Computed values

| compound | theory | remark | result |
|---|---|---|---|
| Ni on W's site in free-standing monolayer 2H-WSe2 | HSE06 | - | equilibrium charge state at midgap 0.00 e; most positive stable charge state 1 e; lower end of the range of stable charges -1 e |
| free-standing pentagonal PdSe2 ML with S on one Se site | HSE06 | - | equilibrium charge state at midgap 0.00 e; one and only stable charge state 0.00 e |
| substitutional defect Ag_S in an unsupported 2H-WS2 sheet one monolayer thick | rev-vdW-DF2 | - | equilibrium charge state at midgap 0.00 e |
| C substituting for S in free-standing monolayer GaS | rev-vdW-DF2 | - | equilibrium charge state at midgap 0.00 e |
| substitutional vanadium (V_Mo) in free-standing ML 2H-MoS2 at 2% tensile biaxial strain | HSE06 | - | equilibrium charge state at midgap -1 e; most positive stable charge state 0.00 e; lower end of the range of stable charges -1 e |
| vacancy of S beside a vacancy of S in free-standing monolayer PdS2 (pentagonal) | dielectric-dependent range-separated hybrid r2SCAN | - | equilibrium charge state at midgap 0.00 e; most positive stable charge state 1 e; lower end of the range of stable charges -1 e |
| Al adatom on freestanding monolayer 1T-ZrSe2 | HSE06 | a further charge may be stable | equilibrium charge state at midgap 1 e; most positive stable charge state 2 e; lower end of the range of stable charges 0.00 e |
| O_S substitutional impurity in free-standing monolayer SnS with a puckered honeycomb lattice | dielectric-dependent range-separated hybrid r2SCAN | - | equilibrium charge state at midgap 0.00 e; one and only stable charge state 0.00 e |
| Os on Mo's site in free-standing monolayer 2H-MoSe2 | HSE06 | a charge is only barely stable | equilibrium charge state at midgap 0.00 e; most positive stable charge state 2 e; lower end of the range of stable charges -1 e |
| an adatom of Bi on free-standing monolayer 1T-PtSe2 | HSE06 | - | equilibrium charge state at midgap 0.00 e; most positive stable charge state 1 e; lower end of the range of stable charges -1 e |
| V_Sn in free-standing monolayer 1T-SnSe2 | r2SCAN+rVV10 | - | equilibrium charge state at midgap 0.00 e |
| Re substituting for Mo in free-standing monolayer MoSi2N4 | HSE06 | - | equilibrium charge state at midgap 1 e; most positive stable charge state 1 e; lower end of the range of stable charges 0.00 e |
| H atom occupying the N lattice site of a freestanding h-BN single layer | rev-vdW-DF2 | - | equilibrium charge state at midgap 0.00 e |
| P_ad on free-standing ML phosphorene | dielectric-dependent range-separated hybrid r2SCAN | - | equilibrium charge state at midgap 0.00 e; most positive stable charge state 1 e; lower end of the range of stable charges -1 e |
| substitutional defect Cl_Se in an unsupported 1T-HfSe2 sheet one monolayer thick | rev-vdW-DF2 | - | equilibrium charge state at midgap 1 e |
| Ir on Pt's site beside a vacancy of S in free-standing monolayer 1T-PtS2 | rev-vdW-DF2 | - | equilibrium charge state at midgap 0.00 e |
| substitutional defect Ta_Hf in an unsupported 1T-HfS2 sheet one monolayer thick | HSE06 | - | equilibrium charge state at midgap 1 e; most positive stable charge state 1 e; lower end of the range of stable charges -1 e |
| interstitial Ti inside the layer in free-standing monolayer 2H-MoTe2 | r2SCAN+rVV10 | - | equilibrium charge state at midgap 0.00 e |